{"compound": "IrCo₂", "space_group": "P3̄m1", "system": "Ni dopant on an Ir site, 25% Ni-doped, under -0.8% (0001) epitaxial strain", "method": "DFT-LDA", "density of electronic states g(E) within roughly 0.4 eV on either side of the Fermi level [states/eV per atom]": 1.201, "degree of spin polarisation around EF [%]": -17.33, "net spin magnetisation per cell [μB]": 12.87, "maximum atom-resolved spin moment [μB]": 1.606}